DFT results

Compound, Space group, Case, observed, Method, Remark, Result
YCo₅, "P6/mmm, No. 191", -, "ordered moment 1.74 μB (CaCu5 type, for Co, neutron diffraction)", rev-vdW-DF2, -, density of states within about 0.2 eV of the Fermi level 1.625 states/eV per atom; spin polarisation near the Fermi level -74.59 %; largest spin moment on one atom 1.429 μB
Si₄C₃Ge, "Amm2, No. 38", -, -, rev-vdW-DF2, -, density of states within about 0.2 eV of the Fermi level 0.098 states/eV per atom
BiInO₂Se, "P2/m, No. 10", at 10 GPa, -, PBEsol, -, density of states within about 0.2 eV of the Fermi level 0.259 states/eV per atom
NiCuSnBi, "P3m1, No. 156", -, -, PBE, -, volume 19.7 Å³/atom
WSMoO₉, "P2/m, No. 10", -, -, PET-OMat-S (machine-learned potential), without LO-TO splitting, top optical phonon 884 cm-1
CsAlSiO₄, "Pna2₁, No. 33", +2.4% shear strain between [010] and [001], -, PBEsol, -, mean distance to the nearest neighbour 1.853 Å; shortest distance from Al to its first shell of neighbours 1.742 Å; longest distance from Al to its first shell of neighbours 1.774 Å
CSi₂O₆, "C222, No. 21", -, -, PBEsol, -, computed smallest direct gap 5.947 eV
WTe₂, -, nanosheet, -, HSE06, -, computed smallest direct gap 1.672 eV